Computed values

PBE predicts that a neutral silicon-on-nickel antisite (Si_Ni) (site 3 of 3) in PdNi₃Si₄ [#6] (32-atom simulation cell) has a DOS near EF (about ±0.4 eV) of 0.326 states/eV per atom.
r2SCAN gives Bi substituting for V in a sheet of VS2 (1 in 12) a DOS near EF (about ±0.4 eV) of 0.523 states/eV per atom.
PBEsol predicts that the neutral carbon interstitial (Cᵢ) in rock-salt HfN (32-atom simulation cell) has a DOS near EF (about ±0.4 eV) of 0.266 states/eV per atom.
rev-vdW-DF2 gives ZrTaTe₄ [#164] a DOS near EF (about ±0.4 eV) of 0.507 states/eV per atom.
r2SCAN+SOC gives indium on the tin site (In_Sn) (site 1 of 2) in Sn₂Si₃C₂Ge₃ [#1] (site fraction 1/6) a DOS near EF (about ±0.4 eV) of 0.088 states/eV per atom.
LDA gives NbMoS₄ [#164] (remark: doubtful) a DOS near EF (about ±0.4 eV) of 0.353 states/eV per atom.
PBEsol gives HfNb₅N₆ [#187] a DOS near EF (about ±0.4 eV) of 0.241 states/eV per atom.
PBEsol predicts that a neutral titanium-site vacancy (V_Ti) (16-fold site) in Be₃Ti [#12] (36-atom simulation cell) has a DOS near EF (about ±0.4 eV) of 0.541 states/eV per atom, a spin polarization P close to the Fermi level of -4.87 %, a total magnetic moment per cell of 3.413 μB and a maximum site-projected spin moment of 0.425 μB.
PBEsol gives germanium on the silicon site (Ge_Si) in Ba₃Al₂Si₂ [#71] (Ge doping level: 10%) a DOS near EF (about ±0.4 eV) of 0.532 states/eV per atom.
LDA predicts that Mo3CoB3 [Cmcm] has a DOS near EF (about ±0.4 eV) of 0.473 states/eV per atom.
r2SCAN predicts that C substituting for N in CaN2 [I4/mmm] (10% C) has a DOS near EF (about ±0.4 eV) of 0.421 states/eV per atom.
optB88-vdW predicts that a neutral titanium-site vacancy (V_Ti) (site 2 of 2) in Hf₂Ti₃CN₄ [#166] (40-atom simulation cell) has a DOS near EF (about ±0.4 eV) of 0.360 states/eV per atom.
r2SCAN predicts that a substitutional scandium dopant (Sc_Ti) in alpha-Ti [#194] (site fraction 1/36) has a DOS near EF (about ±0.4 eV) of 1.121 states/eV per atom.
r2SCAN predicts that Ti₂TaNi₆Pt₃ [#25] has a DOS near EF (about ±0.4 eV) of 0.566 states/eV per atom.
PBE+D3(BJ) gives trigonal BaSi2 [P-3m1] a DOS near EF (about ±0.4 eV) of 0.265 states/eV per atom.
PBEsol predicts that sodium on the strontium site (Na_Sr) in Li₂Sr [#227] (site fraction 1/16) has a DOS near EF (about ±0.4 eV) of 0.777 states/eV per atom.